Computed values

Crystal & Case & Theory & Remark & Result \\
\hline
clean (100) surface of TiN & reaction HfCl3* → HfCl2* + Cl* (further dissociation; following HfCl4 → HfCl3* + Cl*; the grafted Hf is bonded to one N of the surface), 1.16 nm² supercell & RPBE//r2SCAN+rVV10 & not checked against measurements; its electronic state is in doubt & reaction energy (negative = exothermic) 1.02 eV; reaction energy to the product at the most stable site found 0.77 eV \\
cyclo[C(CH$_2$CH$_3$)(SiI$_2$)CHCHCHCH]* dissociation to (EtCp)* and SiI$_2$* over Ru/Si-terminated RuSi(110) in the CsCl structure & - & r2SCAN+rVV10//rev-vdW-DF2 & not checked against measurements & ΔE$_{rxn}$ (species adsorbed separately) 0.31 eV \\
the reaction RuO(Cp)* → RuO* + (Cp)* on Ru(10-11) & - & optB88-vdW//rev-vdW-DF2 & this method puts whole depositions too far uphill & ΔE$_{rxn}$ (species adsorbed separately) -0.28 eV \\
the reaction Al(CH3CH(CH2)CH3)(CH2CHCH2)* → Al(CH3CH(CH2)CH3)* + CH2CHCH2* on Al/Ni-terminated NiAl(110) & - & RPBE//rev-vdW-DF2 & this method puts whole depositions too far uphill & ΔE$_{rxn}$ (species adsorbed separately) 0.01 eV \\
the reaction Mo(CH2CHCH2)Cp(CO)2* + O* → MoCp(CO)2* + CH2CH(CH2)O* on Mo(321) & - & rev-vdW-DF2 & this method puts whole depositions too far uphill & ΔE$_{rxn}$ (species adsorbed separately) 0.54 eV \\
reaction Ir(Cp)* + O* → Ir(cyclo[CCHCHCHCH])* + OH* on Ir(211) & - & rev-vdW-DF2 & this method puts whole depositions too far uphill & ΔE$_{rxn}$ (species adsorbed separately) 0.10 eV \\
amorphous Al$_2$O$_3$ with 7.2×10¹⁴ OH/cm² & reaction C10H23OSi* + H* → C10H24OSi at a full inhibitor layer of (dimethylamino)dimethyl(octyl)silane (bound by SiMe2(nOct)(NMe2) + H* → SiC10H23* + C2H7N; 2.7 per nm²), surface cell area 1.11 nm² & r2SCAN+rVV10 & this method missed its lab check on layers' densities and losses; one patch of a glass that a learned potential made; the slab has a lower form & ΔE$_r$ (products adsorbed on the surface) 0.27 eV; reaction energy to the separated products 1.93 eV; desorption energy E$_{des}$ of the gas-phase product 1.67 eV \\
hydroxylated α-cristobalite SiO$_2$(101) (4.9 single silanols/nm²) & reaction O-[C3H9Si]* + Ru(EtCp)2 → O-Ru(EtCp)* + [C3H9Si]EtCp (Ru(EtCp)2 = bis(ethylcyclopentadienyl)ruthenium) at a full inhibitor layer of (dimethylamino)trimethylsilane (bound by SiMe3(NMe2) + H* → SiC3H9* + C2H7N; 2.5 per nm²), less one molecule per cell,, surface cell area 1.63 nm² & optB88-vdW//r2SCAN+rVV10 & not checked against measurements & reaction energy with the products still adsorbed, referenced to the separated reactants 2.10 eV \\
reaction Ti(cyclo[CCHCHCHCH])(Cp)* → Ti(Cp)* + cyclo[CCHCHCHCH]* on Si-terminated C49-TiSi2(021) (axes a < c < b) & - & rev-vdW-DF2 & this method puts whole depositions too far uphill & ΔE$_{rxn}$ (species adsorbed separately) 0.23 eV \\
surface reaction Mo(NH$_2$)(CO)(ads) → Mo(NH)(CO)(ads) + H(ads) on the Mo/N-terminated (001) plane of β-Mo$_2$N & - & RPBE//rev-vdW-DF2 & this method puts whole depositions too far uphill & ΔE$_{rxn}$ (species adsorbed separately) 0.27 eV \\
fluorine-doped silicate glass (SiOF) with 7 at% F (Si$_{36}$F$_8$O$_{68}$ supercell) & reaction Si-O + H2 → Si-H + H-O of one molecule with one Si-O bond, on average for 3 bonds taken as representative & PBE0-D3(BJ) on r2SCAN+rVV10 geometries & the same calculation in r2SCAN+rVV10 missed its lab check on reaction energies; the glass is a bond-switching model & E(product) − E(empty glass) − E(free molecule) 1.12 eV \\
hydrogen-covered silicon (001)-2×1 surface with its in-plane lattice parameter changed by −3.0% & reaction Ge (second layer) + Si (top layer) → Ge (top layer) + Si (second layer) (direct exchange between the top two layers; the two bonded atoms swap places directly, with no adatom or vacancy to help), 2.22 nm² supercell & HSE06-D3(BJ)//r2SCAN+rVV10 & not checked against measurements & reaction energy (negative = exothermic) 0.08 eV \\
the reaction RhF5* → RhF4* + F* on Rh(111) & - & optB88-vdW//rev-vdW-DF2 & this method puts whole depositions too far uphill & ΔE$_{rxn}$ (species adsorbed separately) -0.74 eV \\
CH$_2$C(O)NC(a) → CH$_2$CO(a) + CN(a) on the nickel (111) surface & - & RPBE//rev-vdW-DF2 & not checked against measurements & ΔE$_{rxn}$ (species adsorbed separately) -0.03 eV \\
amorphous Si3N4 with 4.3 NH2 and 4.3 NH per nm² & reaction N-H* + AlMe3 → N-AlMe2* + CH4 (AlMe3 = trimethylaluminium), 1.16 nm² cell & ωB97M-V//r2SCAN+rVV10 & not checked against measurements; its edge-sharing tetrahedra may be unusually reactive; one patch of a glass that a learned potential made; the slab has a lower form & reaction energy with the products still adsorbed, referenced to the separated reactants -1.68 eV; ΔE, separated reactants → separated products -1.47 eV; ΔE$_{rxn}$ (separated reactants → separated products, surface annealed) -2.29 eV; desorption energy E$_{des}$ of the gas-phase product 0.20 eV \\
bare W(110) & reaction MoOCl4 → MoOCl3* + Cl* at a full inhibitor layer of butylphosphonic acid (bound by BuPO3H2 → PC4H10O3* + ½ H2; 5.4 per nm²), less one molecule per cell,, 1.48 nm² cell & rev-vdW-DF2//r2SCAN+rVV10 & not checked against measurements; a product has no bond to the surface, and might desorb; the inhibitors move aside, over an unknown barrier; the reference layer relaxed to a lower form & reaction energy with the products still adsorbed, referenced to the separated reactants -2.48 eV \\